Calculated properties

| crystal | space group | functional | bulk modulus B0 [GPa] | measured |
|---|---|---|---|---|
| β-Ge3N4 | P63/m | r2SCAN+rVV10 | 202 | bulk modulus = 218 GPa (β) |
| Na2Pd6B | Fm-3m, cubic | DFT (r2SCAN) | 117 | - |
| SrTi2O5 | Cmcm | DFT (r2SCAN) | 148 | - |
| Fe6Ga2B | P-62m, hexagonal | DFT (r2SCAN) | 161 | - |
| Co2P2O7 (dicobalt diphosphate) | P21/c, monoclinic | r2SCAN+U | 120 | - |
| Cu2CdSiTe2Se2 | C2, monoclinic | DFT (r2SCAN) | 60 | - |
| RuGa2 | Fddd, orthorhombic | DFT (r2SCAN) | 180 | - |
| Ho3Cd8 | R-3m | DFT (r2SCAN) | 63 | - |
| Ba4Ga4SnSe12 | P-421c, tetragonal | r2SCAN+rVV10 | 36 | - |
| Sc3TaZn3 | R3m, rhombohedral | DFT (r2SCAN) | 92 | - |
| Ir3Ge5 | P21/c, monoclinic | DFT (r2SCAN) | 163 | - |
| CaAl2Si2 | P-3m1, trigonal | DFT (r2SCAN) | 67 | - |